Calculated properties

At the LDA level, Si substituting for P (site 5 of 5) in B6P5As (Cm) (6.67% Si) shows a calculated widest gap near the Fermi level of 1.020 eV and a calculated gap between filled and empty levels of 0.000 eV.
At the PBE+D3 level, a sheet of BiSbTe3 (C2/m, #12) (1 layer) (remark: doubtful: it includes the strain energy of another functional's geometry) shows an energy of formation of -0.1 eV per atom.
At the LDA level, the (11-20) surface of PbGeCSi (P3m1) (3.8 Å film) shows a surface energy of 0.9 J/m².
At the GGA-PBEsol level, a (001) film of In (about 9 Å thick, with Au for the outermost In) (remark: doubtful) shows a density of states within about 0.2 eV of the Fermi level of 0.332 states/eV per atom.